First-principles data

Task: estimate the r2SCAN meta-GGA result for polar orthorhombic (Pca21) HfO2 with uncompensated vacancies on 4.69% of the O sites (stress-free, Hf32O61 cell, uniform polarization reversal through the tetragonal structure) (remark: not checked against measurements).
Answer: activation barrier for ferroelectric switching 77.4 meV per formula unit, energy of the switched state relative to the initial state, with the dopant sites unchanged 0.0 meV per formula unit and spontaneous polarization P$_s$ (half the switched charge along c) 53.9 μC cm⁻²

Task: estimate the HSE06 on r2SCAN+rVV10 geometries result for Pca2_1 ZrO$_2$:(La,Ti) with 6.25% La and 3.12% Ti on the cation sublattice and 1.56% charge-compensating V_O on the O sublattice (zero stress, single Zr$_{29}$La$_2$TiO$_{63}$ SQS cell, homogeneous polarization switching with polar and spacer layers interchanged) (remark: not checked against measurements).
Answer: activation barrier for ferroelectric switching 21.7 meV per formula unit

Task: estimate the HSE06 on r2SCAN+rVV10 geometries result for polar orthorhombic (Pca21) HfO2 with Y on 6.25% of the cation sites and F on 3.12% of the anion sites (stress-free, one quasi-random Hf30Y2O62F2 cell, lowest unconstrained path found for polarization reversal in 32 formula units) (remark: not checked against measurements).
Answer: activation barrier for ferroelectric switching 58.9 meV per formula unit

Task: estimate the r2SCAN+rVV10 result for wurtzite AlN with La on 16.7% of the cation sites ((0001) film at 0% biaxial strain, one quasi-random Al40La8N48 cell, uniform polarization reversal through the layered hexagonal structure) (remark: not checked against measurements).
Answer: activation barrier for ferroelectric switching 436.2 meV per formula unit, energy of the switched state relative to the initial state, with the dopant sites unchanged 11.2 meV per formula unit and spontaneous polarization P$_s$ (half the switched charge along c) 122.3 μC cm⁻²

Task: estimate the HSE06 on r2SCAN+rVV10 geometries result for polar orthorhombic ZrO$_2$ with Te substituting for 12.5% of the cations (stress-free, single Zr$_{28}$Te$_4$O$_{64}$ special quasirandom structure, lowest-barrier path found without constraints for polarization reversal in 32 formula units) (remark: not checked against measurements).
Answer: activation barrier for ferroelectric switching 54.7 meV per formula unit

Q: What does r2SCAN meta-GGA give for HfO$_2$:Mn (Pca2₁, 9.38% cation-site substitution, 4.69% of O sites vacant for charge balance) (zero stress, single Hf$_{29}$Mn$_3$O$_{61}$ SQS cell, homogeneous polarization switching with polar and spacer layers interchanged) (remark: not checked against measurements; the polar phase is strongly distorted)?
A: The activation barrier for ferroelectric switching is 53.2 meV per formula unit, the energy of the switched state relative to the initial state, with the dopant sites unchanged is 49.3 meV per formula unit and the spontaneous polarization P$_s$ (half the switched charge along c) is 37.2 μC cm⁻².

Q: What does DFT-LDA give for Pca2_1 Hf$_{0.5}$Zr$_{0.5}$O$_2$:(Gd,Ce) with 6.25% Gd and 3.12% Ce on the cation sublattice and 1.56% charge-compensating V_O on the O sublattice (unstressed, one Zr$_{15}$Hf$_{14}$Gd$_2$CeO$_{63}$ SQS, uniform polarization inversion, polar → tetragonal → reversed polar) (remark: not checked against measurements)?
A: The activation barrier for ferroelectric switching is 38.7 meV per formula unit, the energy of the switched state relative to the initial state, with the dopant sites unchanged is 27.6 meV per formula unit and the spontaneous polarization P$_s$ (half the switched charge along c) is 47.8 μC cm⁻².

Task: estimate the DFT (PBEsol) result for polar o-Hf$_{0.5}$Zr$_{0.5}$O$_2$ co-doped with cation-site Gd (3.12%) and anion-site F (1.56%) (stress-free, single Zr$_{16}$Hf$_{15}$GdO$_{63}$F special quasirandom structure, lowest-barrier path found without constraints for polarization reversal in 32 formula units) (remark: not checked against measurements).
Answer: activation barrier for ferroelectric switching 54.1 meV per formula unit

Q: What does HSE06 on r2SCAN+rVV10 geometries give for polar orthorhombic ZrO$_2$ with Ce substituting for 6.25% of the cations ((001) film with ε$_{xx}$ = ε$_{yy}$ = -1% in the film plane, one Zr$_{30}$Ce$_2$O$_{64}$ SQS supercell, homogeneous reversal, former spacer layers carrying the polarization afterwards and former polar layers acting as spacers) (remark: not checked against measurements)?
A: The activation barrier for ferroelectric switching is 31.5 meV per formula unit.

Task: estimate the r2SCAN+rVV10 result for polar orthorhombic ZrO$_2$ with Ge substituting for 6.25% of the cations ((001) film, biaxial strain ε = +1%, one Zr$_{30}$Ge$_2$O$_{64}$ quasirandom cell, lowest-lying unconstrained +P to −P path found, 32 f.u.) (remark: not checked against measurements).
Answer: activation barrier for ferroelectric switching 5.8 meV per formula unit

Task: estimate the HSE06 on r2SCAN+rVV10 geometries result for polar orthorhombic (Pca21) Hf0.5Zr0.5O2 with Lu on 12.5% of the cation sites and compensating vacancies on 3.12% of the O sites (stress-free, one quasi-random Hf14Zr14Lu4O62 cell, lowest unconstrained path found for polarization reversal in 32 formula units) (remark: not checked against measurements).
Answer: activation barrier for ferroelectric switching 25.9 meV per formula unit

Q: What does DFT (PBEsol) give for polar orthorhombic HfO$_2$ with Ce substituting for 6.25% of the cations (biaxially strained (-3%) (001) film, single Hf$_{30}$Ce$_2$O$_{64}$ SQS, coherent polarization reversal through the tetragonal structure) (remark: not checked against measurements)?
A: The activation barrier for ferroelectric switching is 66.4 meV per formula unit, the energy of the switched state relative to the initial state, with the dopant sites unchanged is 3.0 meV per formula unit and the spontaneous polarization P$_s$ (half the switched charge along c) is 60.2 μC cm⁻².